Simulation summary

Compound	Space group	Case	Method	Remark	Result
B2 TiRu	Pm-3m	Nb substituting for Ru, 6.25% Nb	HSE06	-	mean density of states in a window of roughly ±0.4 eV centred on EF 0.318 states/eV per atom
CaPtAl	-	(100)-cut slab, approximately 7 Å thick, with Si on the outermost Al sites	SOGGA	-	mean density of states in a window of roughly ±0.2 eV centred on EF 0.387 states/eV per atom
Ta4Nb2VC7	R3m, no. 160	-	PBEsol	-	heat of formation -0.63 eV/atom
ordered Mg0.25Cd0.75S	P3m1, no. 156	magnesium-site copper (Cu_Mg), site fraction 1/4	r²SCAN	-	total magnetization of the cell 1.001 μ_B; maximum local spin moment 0.440 μ_B
PbPoMnO6	P312, no. 149	-	r²SCAN	-	maximum local spin moment 2.761 μ_B
MgY2Ga2	P4/mbm, no. 127	-	PBEsol	-	heat of formation -0.59 eV/atom
NbW3S3Se5	P3m1, no. 156	sulfur-site chlorine (Cl_S) (site 1 of 3), site fraction 1/9	GFN1-xTB (tight binding)	-	mean density of states in a window of roughly ±0.4 eV centred on EF 0.360 states/eV per atom
Ag3Te2	P-42_1m, no. 113	(001) surface, film thickness 15.4 Å	HSE06	-	mean density of states in a window of roughly ±0.2 eV centred on EF 0.553 states/eV per atom
ordered Ga0.75Al0.25P0.75As0.25	Pmm2, no. 25	neutral gallium vacancy (V_Ga) (site 3 of 3), 32-atom cell, μi = μi(pure element)	r²SCAN	-	energy of formation 4.33 eV
RuPdAs	F-43m, no. 216	(110) surface, film thickness 12.1 Å	GAM	-	mean density of states in a window of roughly ±0.2 eV centred on EF 0.708 states/eV per atom
Sr2OTe	Cmcm	(110) surface, 12.2 Å film	r²SCAN+D3(BJ)-ATM	-	γ_surf 0.80 J/m^2
Hf2ZrVN4	R3m, no. 160	(11-20) surface, film thickness 4.7 Å	PBEsol+DMFT	-	largest persistent d-electron local moment in the paramagnet 0.282 μ_B; max. d-shell μ_inst 1.776 μ_B; mass enhancement factor 1.141
MgLu3Rh3ZnCu	Pm	-	r²SCAN	-	Zn–neighbour distance averaged over the 12 closest atoms 2.930 Å; Cu–neighbour distance averaged over the 12 closest atoms 2.919 Å
CaPt2Ga2	I4/mmm	(100) surface, 8.2 Å film	r²SCAN+rVV10	-	γ_surf 1.30 J/m^2
BeCuAgCl4	I-4, no. 82	-	r²SCAN	-	electron band mass 0.40 m_0
Pt8Te	I4/mmm, no. 139	-	mBEEF	doubtful: it includes the strain energy of another functional's geometry	heat of formation 0.02 eV/atom
RbKSr2I6	R3	Se substituting for I (site 1 of 2), 1 in 18	MACE-MPA-0+D3(BJ) (machine-learned potential)	-	substitution energy 1.64 eV
Ba2CaS3	Immm, no. 71	(100) surface, film thickness 8.6 Å	r²SCAN	-	conduction band minimum below the vacuum level 1.49 eV
La3Rh2CuIn3	P31m, no. 157	neutral indium on the lanthanum site (In_La), 27-atom cell, μi = μi(pure element)	HSE06	doubtful: it includes the strain energy of another functional's geometry	energy of formation 1.62 eV
MnAlF5	Cmcm, no. 63	aluminum-site silicon (Si_Al), site fraction 1/6	r²SCAN	doubtful: the moment doesn't fit the electron count, so bands are partly filled on this k-mesh	total magnetization of the cell 29.11 μ_B; maximum local spin moment 4.253 μ_B
Zr6RuTeSe	P-6, no. 174	-	HSE12s	-	calculated band gap Eg 0.00 eV
Nb3W4	R-3m, no. 166	(10-11) surface, film thickness 7.7 Å	PET-MAD-S 1.6 (machine-learned potential)	-	γ_surf 3.48 J/m^2
Ir2Si	Pnma, no. 62	silicon-site nickel (Ni_Si), site fraction 1/8	PBEsol	-	mean density of states in a window of roughly ±0.4 eV centred on EF 0.595 states/eV per atom
RuNbO4	I4_1md, no. 109	(110) surface, film thickness 4.8 Å	HISS	-	magnetization M 0.17 μ_B/atom
ZrNb3O6	R-3, no. 148	zirconium-site vanadium, site fraction 1/4	r²SCAN+D3(BJ)	doubtful: the moment doesn't fit the electron count, so bands are partly filled on this k-mesh	calculated maximum bandgap in the neighbourhood of the Fermi energy 0.604 eV; calculated gap between the highest occupied and lowest unoccupied levels 0.000 eV
WRh	-	(110)-cut slab, ~8 Å thick ({100} of the parent cubic lattice), outermost Rh replaced by Co	PBEsol	-	work function φ 4.52 eV
CoPd7	Fm-3m	-	r²SCAN	doubtful	mean density of states in a window of roughly ±0.4 eV centred on EF 0.944 states/eV per atom; spin polarization near the Fermi level -44.41 %
KNaLaNbO5	P4/nmm, no. 129	niobium-site molybdenum (Mo_Nb), site fraction 1/4	MS1	-	total magnetization of the cell 1 μ_B
ordered Ga0.5Al0.5Sb0.5P0.5	Pm, no. 6	-	LDA	-	directional harmonic mean hole mass ⟨1/mh*⟩⁻¹ 0.146 m_0; energy relative to the composition-weighted average of GaAlSb2 and GaAlP2 in their R3m forms 68.82 meV atom⁻¹
V3Cr3Ge2	R32, no. 155	(10-10) surface, film thickness 5.6 Å	PBEsol	doubtful	mean density of states in a window of roughly ±0.2 eV centred on EF 1.065 states/eV per atom; spin polarization near the Fermi level -3.14 %; maximum local spin moment 2.169 μ_B
KYTe2	R-3m, no. 166	(10-10) surface, film thickness 5.1 Å	sX-LDA	-	calculated band gap Eg 0.94 eV
Cd2ZnTe3	Cc, no. 9	(010) surface, film thickness 6.7 Å	r²SCAN	-	γ_surf 0.30 J/m^2